DFT (r2SCAN) run on CaPd3B (space group Pm-3m) finished: average DOS within approximately ±0.2 eV of the Fermi level = 0.683 states/eV per atom, elastic constant C11 = 198.7 GPa, elastic constant C12 = 100.8 GPa, elastic constant C44 = -5.48 GPa
WC run on Sc4GeTe3 (space group Pm-3m) finished: average DOS within approximately ±0.2 eV of the Fermi level = 0.452 states/eV per atom
DFT (r2SCAN) run on Mg6Ni2Ag (space group P-3m1) finished: average DOS within approximately ±0.2 eV of the Fermi level = 0.448 states/eV per atom
DFT-PBEsol run on Rb2NaZnF6 (space group I4/mmm), fixed K2NaZnF6 cell finished: average DOS within approximately ±0.2 eV of the Fermi level = 0.838 states/eV per atom, Voigt–Reuss–Hill shear modulus = 25.03 GPa, VRH Young's modulus = 65.39 GPa, Poisson's ratio from the Hill-averaged bulk and shear moduli = 0.306, polycrystalline longitudinal sound velocity = 4.539 km s⁻¹, vt (polycrystal) = 2.398 km s⁻¹
DFT (LDA) run on Hf6ZrTiO2 (space group P4/mmm) finished: average DOS within approximately ±0.2 eV of the Fermi level = 0.773 states/eV per atom
LAK run on CaIn2Sb (space group P4/mmm) finished: average DOS within approximately ±0.2 eV of the Fermi level = 0.399 states/eV per atom
DFT-PBEsol run on NpAsTe (space group P4/nmm) finished: average DOS within approximately ±0.2 eV of the Fermi level = 2.624 states/eV per atom, spin polarization near the Fermi level = 92.37 %, maximum atom-resolved spin moment = 3.402 Bohr magnetons
DFT-PBEsol run on Gd2C (space group R-3m), -1% strain applied along the [0001] axis finished: average DOS within approximately ±0.2 eV of the Fermi level = 0.655 states/eV per atom, average vF = 2.877 10⁵ m/s, spin polarization near the Fermi level = -0.31 %, maximum atom-resolved spin moment = 7.081 Bohr magnetons, strain energy Es = 0.291 meV/atom, applied uniaxial stress (σ > 0 for tension) = -0.655 GPa
DFT-PBEsol run on CrCo4Ga3 (space group P4/mmm), P = 8 GPa finished: average DOS within approximately ±0.2 eV of the Fermi level = 0.653 states/eV per atom, spin polarization near the Fermi level = 62.62 %, maximum atom-resolved spin moment = 1.465 Bohr magnetons, magnetocrystalline anisotropy energy (positive for an easy axis) = 0.035 meV/atom, K_MCA (> 0 for an easy axis) = 0.506 MJ/m³, orbital moment of the most magnetic element = 0.003 Bohr magnetons
MS2 run on Ta6C3N (space group R3) finished: average DOS within approximately ±0.2 eV of the Fermi level = 0.458 states/eV per atom
DFT (r2SCAN) run on TiCoNi2Ge2 (space group P4mm), fixed TiPdNi2Ge2 cell finished: average DOS within approximately ±0.2 eV of the Fermi level = 0.590 states/eV per atom, spin polarization near the Fermi level = -41.19 %, Voigt–Reuss–Hill shear modulus = 53.11 GPa, VRH Young's modulus = 140.2 GPa, elastic constant C11 = 180.4 GPa, elastic constant C12 = 86.23 GPa
DFT (r2SCAN) run on SrMgPd2Cd (space group I-4m2) finished: average DOS within approximately ±0.2 eV of the Fermi level = 0.362 states/eV per atom